DFT results

β-Ga2O3 (010) surface without adsorbates, surface Ga atom (bonded to 3 O, and to Cl of the adsorbate; 0.3 Å below the adsorbate-free surface's top heavy atom) beside reacted MoO2Cl2 (split into ClMoO2 (on Ga and O) and Cl (on Ga)), coverage 0.73 × 10¹⁴ cm⁻² / r2SCAN on r2SCAN+rVV10 geometries (remark: the surface is metastable, as it has a lower form; other products may be lower) / ground-state Bader charge of Ga 1.81 e / Bader atomic charge q(Ga) in the core-hole final state, hole charge counted 2.17 e
ZB GaAs, pair made of As-site N and As-site Te, in the q = +1 charge state / r2SCAN meta-GGA / net Bader charge of one gallium atom located 5.1 Å from the centre of the defect 0.67 e / As Bader charge (mean of 2 atoms, 5.1 Å from defect centre) -0.67 e / As Bader charge (mean of 2 atoms, 5.2 Å from defect centre) -0.67 e / net Bader charge of one arsenic atom located 5.9 Å from the centre of the defect -0.67 e
α-GaN, pair made of Ga-site Sn and Ga-site Zn, in the q = 0 charge state / r2SCAN meta-GGA / net Bader charge of one gallium atom located 4.0 Å from the centre of the defect 1.62 e / Ga Bader charge (mean of 2 atoms, 4.2 Å from defect centre) 1.62 e / net Bader charge of one gallium atom located 4.5 Å from the centre of the defect 1.62 e / net Bader charge of one gallium atom located 4.6 Å from the centre of the defect 1.62 e / net Bader charge of one nitrogen atom located 4.6 Å from the centre of the defect -1.62 e